DFT results

crystal, symmetry, case, theory, substitution energy [eV]
Pb5SeTe4, Fmmm, "Ga substituting for Pb (next to 4 Se and 2 Te), 1 in 15", DFT (PBE), 1.1